Calculated properties

graphene (free-standing) with a six-atom, single-ring vacancy, plus one Si atom (at the maximum of the minimum-energy path through the sheet) was studied in r2SCAN+rVV10 (remark: the top is no saddle, but the path's highest minimum), where its out-of-plane distance from the sheet's midplane equals 0.35 angstrom, its AIM atomic charge q(Si) equals 1.41 e, its magnetic moment on Si within the projector augmented-wave sphere equals 0.04 μ_B, its shortest guest–sheet Si–C distance equals 1.90 angstrom, its maximum atomic displacement in the sheet equals 0.15 angstrom and its energy penalty for distortion of the host sheet equals 0.41 eV.